First-principles data

Within HISS, a thin film exposing the (010) face of magnesium cadmium zinc telluride MgCdZn$_{3}$Te$_{5}$ (with a thickness of about 9 Å, orientation given in the ordered crystal's own axes) is found to have an ionization potential of 6.12 eV.